## SnCrSbO₆ [P4₂nm]
HSE06 (on a learned potential's structures, which DFT didn't relax again where its forces were small, with any size correction from that potential's own relaxations, and in HSE06's lattice) results
HSE06 diffusion barrier for interstitial copper along the most favourable path: 0.65 eV